At the r2SCAN level, Ca₃Pd₄Sn₁₃ (Pm-3n) (slab: large) shows a r²SCAN adsorption energy of CO of -0.92 eV.

According to r2SCAN, Mo2P (Pnnm) has a shear modulus of 108 GPa and a modulus of elasticity of 283 GPa.

At the PBEsol level, the (001) surface of VRe4B3 (I4/mcm) shows a work function of 5.20 eV.

At the r²SCAN+rVV10 level, H in an interstitial position in Lu₄BiSb₃ (Pm-3m) shows an interstitial hydrogen binding energy of -0.96 eV, a change in cell volume induced by one extra hydrogen atom of -1.2 Å³ and a change in total magnetization of the cell upon insertion of one H atom of 0.00 μ_B.

According to r2SCAN, NiZr3Te6 (P-31m) has a formation energy per atom of -0.89 eV atom⁻¹.

According to r2SCAN, Mg₈ThSi₇F₄₈(01-12) (R-3) has a γ_surf of 0.43 J/m^2.

At the r2SCAN level, CrB-type HfAl(011) shows a work function of 3.90 eV.

At the r2SCAN level, Mg₆Ni₁₆P₇ (Fm-3m) shows a total magnetic moment per atom of 0.00 μB/atom.

At the PBEsol level, YNiGe (Pnma) shows a bulk modulus K of 117 GPa.

At the r²SCAN+rVV10 level, PbCd₂S₃ (Pmn2₁) shows an atomic volume of 26.1 Å^3/atom.

According to r2SCAN, the (0001) surface of Li5Ag15Po3 (P-3) has a γ_surf of 0.16 J/m^2.

According to r2SCAN, ZnSc₄Hf(AsO₄)₆ (C2/m) has an atomic volume of 13.0 Å^3/atom.

At the r²SCAN+U level, MgNb₇V₇AsO₃₂ (P1) shows a shear modulus of 107 GPa and a modulus of elasticity of 275 GPa.

According to r2SCAN, Tb₄MgNi(100) (F-43m) (nonmagnetic calculation) has a γ_surf of 1.11 J/m^2.

According to r2SCAN, TaMo₇Ge₄Si₁₂ (P4/mmm) has an atomic volume of 14.4 Å^3/atom.

At the r2SCAN level, TiOsIrGa (F-43m) shows a shear modulus of 140 GPa and a modulus of elasticity of 356 GPa.

According to PBEsol, CaRhGe₃(100) (Pm-3n) has a γ_surf of 1.04 J/m^2.

According to r2SCAN, Ba₃(O₂)₄ (Pmmm) has a calculated bandgap of 0.46 eV.

At the r²SCAN+D4 level, TbGeSe3 (P21/c) shows a shear modulus of 34 GPa and a modulus of elasticity of 82 GPa.

At the r2SCAN level, KGdRu₃GeSi₂ (P4/nmm) (remark: the magnetic order is undecided) shows a maximum local magnetic moment of 7.06 μ_B, a magnetisation μ_0M of 0.47 T, an unsigned degree of spin polarisation at E_F of 19 % and an energy change from FM to the most stable non-FM ordering of 2.3 meV per magnetic atom.

At the r²SCAN+rVV10 level, ThHf₂N₄ (Pnma) shows a shear modulus of 114 GPa and a modulus of elasticity of 291 GPa.

At the r2SCAN level, KLa₂AuTe₆ (P4/nmm) shows a ρ of 6.69 g/cc, a formation energy with respect to competing phases of 45 meV atom⁻¹, a cohesive energy (E_coh) of 3.77 eV atom⁻¹ and a density of states at the Fermi level of 0.23 per eV per atom.

At the r²SCAN+rVV10 level, Sr₁₀(AsO₄)₆(O₂) (P-6) shows a formation energy per atom of -2.53 eV atom⁻¹.

At the r2SCAN level, CsNi₂B₂ (Pmm2) shows an atomic volume of 19.7 Å^3/atom.